First-principles data

diamond cubic elemental silicon (Fd3̄m, no. 227), Sn-Ga pair (SnSi–GaSi), net spin moment: 0 μB for charge +1, 1 μB for charge 0
functional: HSE
remark: one charge would lose its carrier to a band; such barriers missed their lab check, and real ones can be far lower
classical capture barrier from the configuration-coordinate curves (hole capture at charge 0): 0.11 eV

monoclinic HfO2 (P21/c), Ba on Hf's site next to F on O's site, on the O site with 3 Hf neighbours at a mean 2.08 Å, net spin 0 μB at charge +1 and 1 μB at charge 0
functional: HSE
remark: one charge is never the lowest (negative U); the host also self-traps holes; such barriers missed their lab check, and real ones can be far lower
classical capture barrier from the configuration-coordinate curves (hole capture at charge 0): 0.19 eV

wurtzite gallium(III) nitride (P6₃mc, no. 186), vacancy-Cd pair (VGa–CdGa), net spin moment: 1 μB for charge +1, 0 μB for charge 0
functional: DD-r²SCAN
remark: the same atoms are lower as another defect; the carrier changes its orbital on the way; such barriers missed their lab check, and real ones can be far lower
classical capture barrier from the configuration-coordinate curves (electron capture at charge +1): 0.98 eV
Marcus capture barrier (electron capture at charge +1): 1.08 eV
Marcus capture barrier (hole capture at charge 0): 0.19 eV

beta-gallia, vacancy-N pair (VGa–NO), Ga site with 4 O neighbours at a mean 1.84 Å and O site with 3 Ga neighbours at a mean 1.91 Å, magnetic moment 1 μ_B at q = +3 and 0 μ_B at q = +2, metastable configuration at q = +2
functional: r²SCAN
remark: one charge is never the lowest (negative U); the same atoms are lower as another defect; it has rearranged away from the named sites; from an extrapolated curve; such barriers missed their lab check, and real ones can be far lower
classical capture barrier from the configuration-coordinate curves (electron capture at charge +3): 0.07 eV
Marcus capture barrier (electron capture at charge +3): 0.04 eV